Simulation summary

Calculations on an O atom (bonded to 2 In and 1 Zn; 3.95 Å from the defect) at interstitial H (charge -1; as a hydroxyl; nearest metals In at 2.6 Å, In at 2.7 Å, Ga at 2.7 Å, In at 2.8 Å and In at 3.0 Å) in amorphous In-Ga-Zn oxide (In:Ga:Zn = 2:1:2) with HSE06 on r2SCAN geometries (remark: such values missed their lab check; a learned potential made the glass; it may ionize in a larger cell; metals trap two of the electrons, and in HSE06 such forms are almost never as stable as charge +1; includes a lasting rearrangement of the glass) yield a quadrupole coupling C_Q of ¹⁷O of 5.06 MHz.

Calculations on an O atom (bonded to 4 In; 3.27 Å from the defect) at interstitial H (charge -1; as a hydroxyl; nearest metals Ga at 2.7 Å, Zn at 2.7 Å, In at 2.8 Å, In at 3.0 Å and In at 3.2 Å) in amorphous InGaZnO_x (In/Ga/Zn molar ratio 10/1/1) with r²SCAN (remark: such values missed their lab check; a learned potential made the glass; it may ionize in a larger cell; metals trap two of the electrons, and in HSE06 such forms are almost never as stable as charge +1; includes a lasting rearrangement of the glass) yield a quadrupole coupling C_Q of ¹⁷O of 2.53 MHz and a field-gradient asymmetry η of 0.52.

With LAK on r2SCAN geometries, we obtain for an O atom (bonded to 3 Ga; 2.98 Å from the defect) at an O vacancy holding one H (charge -1; as H on metal; the missing O was bonded to 3 Ga; nearest metals Ga at 1.4 Å, Ga at 1.7 Å, Ga at 2.1 Å, Ga at 3.1 Å and Ga at 3.5 Å) in amorphous Ga2O3 (remark: such values missed their lab check; a learned potential made the glass; metals trap two of the electrons) a quadrupole coupling C_Q of ¹⁷O of 4.73 MHz.

With HSE06 on r2SCAN geometries, we obtain for an O atom (bonded to 2 Ga and 1 Zn; 2.95 Å from the defect) at an O vacancy holding two H (charge 0; as two H on metals; the missing O was bonded to 3 Ga; nearest metals Ga at 1.8 Å, Ga at 2.1 Å, Ga at 2.2 Å, Ga at 3.1 Å and Zn at 3.4 Å) in amorphous gallium-zinc oxide (5:1 Ga:Zn) (remark: such values missed their lab check; a learned potential made the glass) a quadrupole coupling C_Q of ¹⁷O of 6.31 MHz.

Calculations on an O atom (bonded to 3 In and 1 Zn; 2.78 Å from the defect) at an O vacancy (charge +2; the missing O was bonded to 3 In and 1 Zn; nearest metals In at 2.3 Å, Zn at 2.4 Å, In at 2.7 Å, In at 2.8 Å and In at 3.0 Å) in amorphous indium-zinc oxide (2:1 In:Zn) with HSE06 on r2SCAN geometries (remark: such values missed their lab check; a learned potential made the glass; includes a lasting rearrangement of the glass) yield a quadrupole coupling C_Q of ¹⁷O of 0.72 MHz.

Calculations on an O atom (bonded to 3 Ga; 1.73 Å from the defect) at interstitial H (charge +1; as a hydroxyl; nearest metals Ga at 2.3 Å, In at 2.4 Å, Ga at 2.5 Å, In at 2.7 Å and Ga at 2.8 Å) in amorphous indium-gallium oxide (1:5 In:Ga) with HSE06 on r2SCAN geometries (remark: such values missed their lab check; a learned potential made the glass) yield a quadrupole coupling C_Q of ¹⁷O of 5.67 MHz.

Calculations on an O atom (bonded to 1 In, 2 Ga and 1 Zn; 3.01 Å from the defect) at interstitial H (charge -1; as H on metal; nearest metals Ga at 1.5 Å, Ga at 2.7 Å, Ga at 2.8 Å, Ga at 3.2 Å and Zn at 3.3 Å) in amorphous InGaZnO4 of low density (5.53 g/cm³) with LAK on r2SCAN geometries (remark: such values missed their lab check; a learned potential made the glass; usually not the lowest form at this charge; includes a lasting rearrangement of the glass) yield a quadrupole coupling C_Q of ¹⁷O of 2.05 MHz.

With r2SCAN with semicore states, we obtain for an O atom (bonded to 2 Ga and 1 Zn at 1.84 to 2.07 Å) (the lower in coupling of 2 such) in amorphous gallium-zinc oxide (2:1 Ga:Zn) (quenched structure 5, no defects) (remark: such values missed their lab check; a learned potential made the glass; the sign means little, as η is near 1) a quadrupole coupling C_Q of ¹⁷O of 4.33 MHz.

With LAK on r2SCAN geometries, we obtain for an O atom (bonded to 2 In and 2 Ga; 3.80 Å from the defect) at interstitial H (charge -1; as H on metal; nearest metals Zn at 1.7 Å, In at 1.8 Å, Zn at 2.8 Å, Ga at 3.1 Å and In at 3.2 Å) in amorphous InGaZnO_x (In/Ga/Zn molar ratio 3/1/1) (remark: such values missed their lab check; a learned potential made the glass; usually not the lowest form at this charge) a quadrupole coupling C_Q of ¹⁷O of 4.25 MHz.

Calculations on an O atom (bonded to 3 In and 1 Ga at 1.82 to 2.52 Å) in amorphous In-Ga-Zn oxide (In:Ga:Zn = 3:2:1) (defect-free, quenched sample 4) with LAK on r2SCAN geometries (remark: such values missed their lab check; a learned potential made the glass) yield a quadrupole coupling C_Q of ¹⁷O of 3.35 MHz.

With LAK on r2SCAN geometries, we obtain for an O atom (bonded to 2 In and 1 Ga; 2.63 Å from the defect) at an O vacancy holding two H (charge +2; as one H on metal and a hydroxyl; the missing O was bonded to 2 In and 2 Ga; nearest metals Ga at 2.0 Å, In at 2.3 Å, Ga at 2.3 Å, In at 3.0 Å and In at 3.3 Å) in amorphous In-Ga oxide (In:Ga = 1:1) (remark: such values missed their lab check; a learned potential made the glass) a quadrupole coupling C_Q of ¹⁷O of 5.59 MHz.

Calculations on an O atom (bonded to 1 In and 4 Zn; 3.57 Å from the defect) at interstitial H (charge -1; as H on metal; nearest metals Zn at 1.7 Å, In at 1.8 Å, Zn at 2.7 Å, Zn at 2.8 Å and Zn at 3.0 Å) in amorphous InGaZnO_x (In/Ga/Zn molar ratio 2/1/3) with HSE06 on r2SCAN geometries (remark: such values missed their lab check; a learned potential made the glass; usually not the lowest form at this charge; includes a lasting rearrangement of the glass) yield a quadrupole coupling C_Q of ¹⁷O of -1.79 MHz.

With LAK on r2SCAN geometries, we obtain for an O atom (bonded to 3 In and 1 Zn; 3.87 Å from the defect) at an O vacancy holding one H (charge +1; as H on metal; the missing O was bonded to 1 In and 2 Zn; nearest metals Zn at 1.9 Å, Zn at 2.0 Å, In at 2.1 Å, In at 3.3 Å and Ga at 3.4 Å) in amorphous In-Ga-Zn oxide (In:Ga:Zn = 3:1:2) (remark: such values missed their lab check; a learned potential made the glass) a quadrupole coupling C_Q of ¹⁷O of -2.61 MHz.

Calculations on an O atom (bonded to 1 In and 2 Ga; 3.84 Å from the defect) at an O vacancy (charge 0; the missing O was bonded to 1 In and 3 Ga; nearest metals Ga at 1.5 Å, Ga at 2.0 Å, Ga at 2.4 Å, In at 2.5 Å and Ga at 3.2 Å) in amorphous InGaZnO_x (In/Ga/Zn molar ratio 1/4/1) with r²SCAN (remark: such values missed their lab check; a learned potential made the glass) yield a quadrupole coupling C_Q of ¹⁷O of 4.10 MHz and a field-gradient asymmetry η of 0.84.

Calculations on an O atom (of a hydroxyl; neighbours In at 2.16 Å (which has 6 O), In at 2.22 Å (5 O); H at 0.978 Å; 0.98 Å from the defect) at interstitial H (charge -1; as a hydroxyl; nearest metals Zn at 2.5 Å, In at 2.6 Å, In at 2.8 Å, Zn at 2.8 Å and In at 3.5 Å) in amorphous indium-zinc oxide (1:1 In:Zn) with r²SCAN (remark: such values missed their lab check; a learned potential made the glass; it may ionize in a larger cell; metals trap two of the electrons, and in HSE06 such forms are almost never as stable as charge +1; includes a lasting rearrangement of the glass) yield a quadrupole coupling C_Q of ¹⁷O of -5.59 MHz and a field-gradient asymmetry η of 0.85.

Calculations on an O atom (bonded to 3 In; to 4 In without the defect; 3.10 Å from the defect) at interstitial H (charge -1; as H on metal; nearest metals In at 2.0 Å, In at 2.1 Å, In at 2.4 Å, In at 2.8 Å and In at 3.3 Å) in In₂O₃ in the amorphous state with HSE06 on r2SCAN geometries (remark: such values missed their lab check; a learned potential made the glass; usually not the lowest form at this charge) yield a quadrupole coupling C_Q of ¹⁷O of 5.20 MHz.

With LAK on r2SCAN geometries, we obtain for an O atom (bonded to 3 In and 1 Ga at 1.95 to 2.43 Å) in amorphous indium-gallium oxide (2:1 In:Ga) (quenched structure 5, no defects) (remark: such values missed their lab check; a learned potential made the glass; the sign means little, as η is near 1) a quadrupole coupling C_Q of ¹⁷O of -1.92 MHz.

Calculations on an O atom (bonded to 3 In; to 4 In without the defect; 2.60 Å from the defect) at an O vacancy (charge +2; the missing O was bonded to 4 In; nearest metals In at 2.2 Å, In at 2.4 Å, In at 2.5 Å, In at 2.7 Å and In at 3.6 Å) in amorphous InGaZnO_x (In/Ga/Zn molar ratio 4/1/1) with LAK on r2SCAN geometries (remark: such values missed their lab check; a learned potential made the glass) yield a quadrupole coupling C_Q of ¹⁷O of 3.31 MHz.

With LAK on r2SCAN geometries, we obtain for an O atom (bonded to 3 In; 3.07 Å from the defect) at interstitial H (charge -1; as H on metal; nearest metals In at 2.0 Å, In at 2.0 Å, Ga at 2.6 Å, Zn at 3.2 Å and In at 3.3 Å) in amorphous InGaZnO_x (In/Ga/Zn molar ratio 2/3/1) (remark: such values missed their lab check; a learned potential made the glass; usually not the lowest form at this charge) a quadrupole coupling C_Q of ¹⁷O of 5.41 MHz.

Calculations on an O atom (bonded to 4 Zn; 3.60 Å from the defect) at interstitial H (charge +1; as a hydroxyl; nearest metals Zn at 2.4 Å, Zn at 2.4 Å, Zn at 2.5 Å, Zn at 2.6 Å and In at 2.8 Å) in amorphous indium-zinc oxide (1:2 In:Zn) with r²SCAN (remark: such values missed their lab check; a learned potential made the glass) yield a quadrupole coupling C_Q of ¹⁷O of 2.14 MHz and a field-gradient asymmetry η of 0.83.

Calculations on an O atom (bonded to 1 In and 2 Ga at 1.88 to 2.21 Å) in amorphous indium-gallium oxide (1:2 In:Ga) (quenched structure 6, no defects) with LAK on r2SCAN geometries (remark: such values missed their lab check; a learned potential made the glass) yield a quadrupole coupling C_Q of ¹⁷O of 5.87 MHz.

Calculations on an O atom (bonded to 4 In; 3.31 Å from the defect) at an O vacancy holding two H (charge 0; as two H on metals; the missing O was bonded to 3 In and 1 Ga; nearest metals Ga at 2.1 Å, In at 2.2 Å, In at 2.2 Å, In at 2.3 Å and In at 3.6 Å) in amorphous indium-gallium oxide (3:1 In:Ga) with LAK on r2SCAN geometries (remark: such values missed their lab check; a learned potential made the glass) yield a quadrupole coupling C_Q of ¹⁷O of 2.45 MHz.

Calculations on an O atom (bonded to 3 Ga at 1.85 to 1.88 Å) in amorphous InGaZnO_x (In/Ga/Zn molar ratio 1/3/6) (quenched structure 8, no defects) with r2SCAN with semicore states (remark: such values missed their lab check; a learned potential made the glass) yield a quadrupole coupling C_Q of ¹⁷O of 5.84 MHz.

Calculations on an O atom (bonded to 1 In and 3 Zn at 1.99 to 2.38 Å) in amorphous In-Ga-Zn oxide (In:Ga:Zn = 5:1:6) (defect-free, quenched sample 7) with r2SCAN with semicore states (remark: such values missed their lab check; a learned potential made the glass; the sign means little, as η is near 1) yield a quadrupole coupling C_Q of ¹⁷O of -3.53 MHz.